Computed values

binary-encounter-Bethe (BEB) theory on G0W0 levels//ωB97X-D3(BJ) predicts that gaseous ScCp2Br (name: bromobis(cyclopentadienyl)scandium) (remark: not checked against measurements) has a maximum of the total ionization cross section σ_ion(E) for electron collisions of 32.2 Å² and an electron energy E_max at peak ionization cross section of 68 eV.